Simulation summary

With PBEsol, we obtain for Te substituting for Sb in Ga2Al2P3Sb (space group Pm) (1 in 4) an energy of substitution of 0.3 eV.
With PET-OMat-S (machine-learned potential), we obtain for a substitutional cadmium impurity at the gold site (CdAu) in hexagonal Au1 Si1 Sr1 (space group P-6m2) (1 in 8) an energy of substitution of 1.0 eV.
Calculations on strontium at a substitutional site (SrBi) in rhombohedral elemental bismuth (space group R-3m) (1 in 32) with r²SCAN (remark: doubtful) yield an energy of substitution of -1.1 eV.
With PBEsol, we obtain for a substitutional zinc impurity at the vanadium site (Zn_V) in zircon-type lutetium vanadate (space group I41/amd) (1 in 6) an energy of substitution of 10.5 eV.
With TM, we obtain for a substitutional lanthanum impurity at the calcium site (LaCa) in hexagonal B2 Ca1 Co3 (space group P6/mmm) (1 in 6) (remark: doubtful: it includes the strain energy of another functional's geometry) an energy of substitution of -0.4 eV.
With PBEsol, we obtain for a substitutional scandium impurity at the zirconium site (ScZr) (site 2 of 3) in rhombohedral S3 Zr2 (space group R-3) (1 in 16) an energy of substitution of -0.6 eV.
Calculations on Pb substituting for V in Ca3VN3 (space group Cmcm) (1 in 4) with r²SCAN yield an energy of substitution of 4.7 eV.
With r²SCAN, we obtain for a substitutional nitrogen impurity at the oxygen site (NO) (site 2 of 5) in orthorhombic Hf1 Lu1 O5 Sc1 (space group Cmc21) (1 in 20) an energy of substitution of 5.7 eV.